compound & space group & lab value & theory & calculated energy band gap [eV] \\
\hline
cubic barium zirconate & Pm-3m & band gap 5.33 eV (cubic perovskite) & HSE12 & 5.2 \\